Simulation summary

ordered In0.5Ga0.5O(10-10) surface in R-3m, 3.5 Å slab by HISS -> calculated bandgap energy 0.0 eV
ε-Fe5Al8, Ag substituting for Fe (13-fold site), 1 of 10 replaced by DFT-PBEsol -> energy of substitution 0.8 eV
ordered MoSe1.5Te0.5 in P2/m, atomically thin sheet, 2L by EV93 -> EA 3.1 eV
ordered NbSe1.5Te0.5 in P-6m2 by r2SCAN+SOC -> electronic density of states near the Fermi level (within about 0.4 eV) 0.764 states/eV per atom
BaCa2Mg, (110) film, about 12 Å thick (on the ordered crystal's own axes), with La for the outermost Ca by HSEsol -> calculated bandgap energy 0.0 eV
ordered Si0.5Ge0.5 in P-6m2 by DFT (r2SCAN) -> a-axis length 3.906 Å, c lattice constant 19.35 Å
Hf2Ta3Sb4 in Cm by hybrid DFT (HSE06) -> calculated bandgap energy 0.0 eV
ordered ReSe0.5Te1.5 in P-1, neutral Re self-interstitial, calculated in a cell of 36 atoms by r2SCAN+rVV10 -> maximum displacement of a host atom from its unrelaxed position 0.840 Å
Y2PdGe(010) surface in Amm2, 7.7 Å slab by hybrid DFT (HSE06) -> electronic density of states near the Fermi level (within about 0.2 eV) 0.445 states/eV per atom
ordered HfS0.5Se1.25Te0.25 in Pm, Sb substituting for Se (site 4 of 5), 1 of 20 replaced by BEEF-vdW -> calculated E_LUMO − E_HOMO 0.000 eV
Cs3Au2I in P4/mmm, Zn substituting for Au, dopant: Zn, 25% by hybrid DFT (HSE06) -> calculated E_LUMO − E_HOMO 0.000 eV
HfPt7 in I4/mmm by DFT (r2SCAN) -> electronic density of states near the Fermi level (within about 0.2 eV) 0.844 states/eV per atom